Simulation summary

## gas-phase dissociative ionization e⁻ + RhCp(CO)(thf) → RhCp(CO) + THF⁺ + 2 e⁻, thf: tetrahydrofuran
ωB97M-V//ωB97X-D3(BJ) results
remark: not checked against measurements; a ground state's spin is unsure
reaction threshold energy from thermochemistry at 0 K: 10.21 eV

## the gas-phase dissociative ionization e⁻ + MgCpPh → MgPh + Cp⁺ + 2 e⁻
r2SCAN-D4//ωB97X-D3(BJ) results
remark: not checked against measurements
reaction threshold energy from thermochemistry at 0 K: 11.65 eV

## gas-phase ion-pair formation e⁻ + LaCl2(OEt) → LaCl(OEt)⁺ + Cl⁻ + e⁻
PBE0-D3(BJ)//ωB97X-D3(BJ) results
remark: not checked against measurements
reaction threshold energy from thermochemistry at 0 K: 6.97 eV

## gas-phase dissociative electron attachment e⁻ + Hf(OMe)4(PMe3) → Hf(OMe)3(PMe3)⁻ (as loosely held pieces) + OCH3
r2SCAN-D4//ωB97X-D3(BJ) results
remark: not checked against measurements
reaction threshold energy from thermochemistry at 0 K: 4.83 eV